Computed values

r2SCAN+rVV10 gives an F atom (bonded to 2 Hf of the surface; F-surface Hf 2.05 to 2.19 Å) of reacted ClF3 (split into ClF (on O) and 2 × F (on Hf)) on clean m-HfO2(001) (adsorption density 0.95 nm⁻²) (remark: the surface is metastable, as it has a lower form; other products may be lower) a height above the topmost non-hydrogen atom of the adsorbate-free surface of 0.1 Å.